Simulation summary

4H-SiC (P63mc), vanadium (V, which isn't a vacancy) on Si's site next to interstitial C, 4H polytype, charge +3, Cs symmetry, local vibrational mode: the 2nd highest of 4
functional: r²SCAN
remark: may lie within the host's longitudinal optical band
harmonic vibrational frequency shift on substituting ¹³C for the defect's ¹²C: -3.5 cm⁻¹